ωB97M-V/SMD//B3LYP-D4 with no outer waters run on [WO3Cl2]³⁻(aq), trigonal-bipyramidal, spin multiplicity 2 finished: bond order between tungsten and chlorine from Wiberg analysis = 0.45, lowest tungsten–oxido Wiberg bond order = 1.15, WBI_max(W=O) = 1.30